Computed values

ordered BaS0.25Se0.75 [P4/mmm] | PBEsol | lowest ω_opt(Γ) (< 0 if imaginary) 38.65 cm^-1 | average high-frequency dielectric constant 5.371 | direction-averaged n(0) 2.317
ordered Cs0.2Na0.8Cl [Immm] | PBEsol | lowest ω_opt(Γ) (< 0 if imaginary) -53.72 cm^-1 | average high-frequency dielectric constant 2.564 | direction-averaged n(0) 1.601
BaLaNO [R3m] | PBEsol | lowest ω_opt(Γ) (< 0 if imaginary) 52.72 cm^-1
InAgAs2 [P2/m] | PET-OMat-S (machine-learned potential) | lowest ω_opt(Γ) (< 0 if imaginary) 59.33 cm^-1
Al3PAs2 [P3m1], ε_[1-100] = -1%, uniaxial | r2SCAN | lowest ω_opt(Γ) (< 0 if imaginary) 72.42 cm^-1 | orientation-averaged phonon thermal conductivity at 300 K 61.32 W/m·K | lattice contribution to the thermal conductivity normal to the c axis at 300 K 68.32 W/m·K | κ_L along the c axis at 300 K 47.32 W/m·K | κ_l,avg (300 K, no isotope scattering) 61.32 W/m·K
RbAgTiF6 [P312] | HSE06 | lowest ω_opt(Γ) (< 0 if imaginary) 24.50 cm^-1
Ga5PSb4 [I-4] | r2SCAN | lowest ω_opt(Γ) (< 0 if imaginary) 74.95 cm^-1 | orientation-averaged phonon thermal conductivity at 300 K 18.78 W/m·K | lattice contribution to the thermal conductivity normal to the c axis at 300 K 18.77 W/m·K | κ_L along the c axis at 300 K 18.79 W/m·K | κ_l,avg (300 K, no isotope scattering) 19.11 W/m·K
chalcopyrite silver aluminium sulfide, ε_biax = +2.4% in the (001) plane | r2SCAN | lowest ω_opt(Γ) (< 0 if imaginary) 36.77 cm^-1 | orientation-averaged phonon thermal conductivity at 300 K 1.086 W/m·K | lattice contribution to the thermal conductivity normal to the c axis at 300 K 1.135 W/m·K | κ_L along the c axis at 300 K 0.987 W/m·K | κ_l,avg (300 K, no isotope scattering) 1.090 W/m·K
Rb2MgZnSTe2 [Cm] | r2SCAN | lowest ω_opt(Γ) (< 0 if imaginary) 53.21 cm^-1 | average high-frequency dielectric constant 4.520 | direction-averaged n(0) 2.126
ordered In0.4Al0.6As0.6P0.4 [R3m], pressurized to 3 GPa | PBEsol | lowest ω_opt(Γ) (< 0 if imaginary) 38.65 cm^-1 | average high-frequency dielectric constant 9.917 | direction-averaged n(0) 3.149 | extraordinary minus ordinary refractive index 0.034
AuGeAs2 [C2/m], +3% biaxial strain in the (100) plane | r2SCAN | lowest ω_opt(Γ) (< 0 if imaginary) 41.68 cm^-1
Sr2MnO2Cl2 [I4/mmm] | r²SCAN+rVV10 | lowest ω_opt(Γ) (< 0 if imaginary) 91.27 cm^-1